Calculated properties

Q: What does r²SCAN+rVV10 with HSE06 band edges give for Pmmn Cu3Ge(100) on Fm-3m PbSe(111) (remark: this method failed a lab check: a barrier's change between two metals on one substrate)?
A: The electron injection barrier is 0.21 eV and the hole injection barrier is -0.06 eV.

Q: What does DFT (r2SCAN) give for Mg4Pd5Au4 (I4/m)?
A: The Vzz(Au) is 9.97 ×10²¹ V/m² and the Au quadrupolar asymmetry parameter ηQ is 0.63.

Q: What does DFT (r2SCAN) give for Ir7Sn4B3 (P63/m)?
A: The B quadrupolar asymmetry parameter ηQ is 0.03.

Task: estimate the r²SCAN + spin-orbit coupling result for Co12Ge4C (P4/mmm).
Answer: orbital moment per C atom (M ∥ c) 0.008 μ_B and orbital moment per C atom (M ∥ a) -0.006 μ_B

Task: estimate the DFT (r2SCAN) result for LaPdPt3B (P6/mmm).
Answer: Vzz(B) -0.31 ×10²¹ V/m², unsigned quadrupole coupling constant (QCC) of B 0.308 MHz and highest zero-field quadrupole resonance frequency of the B nuclei 0.154 MHz

Q: What does r²SCAN with HSE06 band edges give for Ni_U in Na4CdU3N8 (R-3m)?
A: The (+/0) thermodynamic transition level above the valence band edge is 0.79 eV and the (+/0) thermodynamic transition level below the conduction band edge is 1.48 eV.

Task: estimate the DFT (r2SCAN) result for Hf2FeCoIr2In2 (P-4m2).
Answer: N(EF) 0.30 per eV per atom, unrenormalised electronic heat capacity coefficient 5.68 mJ/(mol K²) and formation enthalpy with spin-orbit coupling -0.500 eV/atom

Q: What does DFT (r2SCAN) give for Hf4CoPt (I422)?
A: The Vzz(Pt) is -10.6 ×10²¹ V/m² and the Pt quadrupolar asymmetry parameter ηQ is 0.04.

Task: estimate the r²SCAN + spin-orbit coupling result for free holes in Ag3PTe4 (Pmn2_1) (remark: The undoped crystal's own electrons and holes change the coefficient by 10 μV/K or more up to 10¹⁸ per cm³ at 300 K, up to 10¹⁹ at 600 K and up to 10²⁰ at 900 K, and the second set's often at heavier doping and lower temperature too. Those values hang on the gap, and on giving electrons and holes the same relaxation time. r2SCAN usually makes a gap too narrow. HSE06 gives these bands a gap of 0.52 eV).
Answer: thermoelectric power at 900 K and a carrier density of 1e+18 cm⁻³ 9 uV/K

Q: What does DFT (r2SCAN) give for ScNiIr (Imma)?
A: The Vzz(Ir) is -26.4 ×10²¹ V/m², the Ir quadrupolar asymmetry parameter ηQ is 0.26, the unsigned quadrupole coupling constant (QCC) of Ir is 521 MHz and the highest zero-field quadrupole resonance frequency of the Ir nuclei is 263 MHz.

Q: What does r²SCAN with HSE06 band edges give for Y vacancy in Sr2YTaO6 (P21/c)?
A: The unpaired-electron count n_unp at a net charge of 0 is 1 and the unpaired-electron count n_unp at a net charge of -1 is 0.00.

Task: estimate the r²SCAN+rVV10 shifted to the HSE06 gap result for C12H10N2 (Pc).
Answer: Abbe's number 8.4

Task: estimate the DFT (r2SCAN) result for La4FeZn (C2/c).
Answer: mean spins by Hirshfeld partitioning (Fe) 2.05 μB

Task: estimate the hybrid DFT (HSE06) result for Ba2NbO4 (P2_1/c).
Answer: calculated energy gap 1.35 eV

Task: estimate the r²SCAN+rVV10 result for Ag (111) with a Mo2C (010) overlayer.
Answer: ideal work of separation 2.66 J/m2, closest atomic contact across the interface 2.24 angstrom and Φ(Mo2C) − Φ(Ag) -0.36 eV

Q: What does GW (G₀W₀@r²SCAN) give for Cs2U2O7 (C2/m)?
A: The calculated direct gap Eg^dir is 3.72 eV, the calculated band gap in the presence of spin-orbit coupling is 3.19 eV and the calculated min. direct gap (incl. SOC) is 3.19 eV.